formula  symmetry  method  result
KPtIn4  P4/mmm, #123  r2SCAN  density 6.11 g/cm³; energy above competing phases 170 meV/atom; cohesive energy 2.95 eV/atom; states at Fermi level 0.55 per eV per atom
V2Be2CN2  R-3m, #166  r2SCAN+rVV10  density 4.84 g/cm³; cohesive energy 5.94 eV/atom; states at Fermi level 0.232 per eV per atom